DFT results

Mg2BrCl3 (Cm) was studied in RPBE+D3 (remark: doubtful: it includes the strain energy of another functional's geometry), where its energy relative to the composition-weighted average of MgBr2 and MgCl2 in their P-3m1 forms equals 6.292 meV/atom.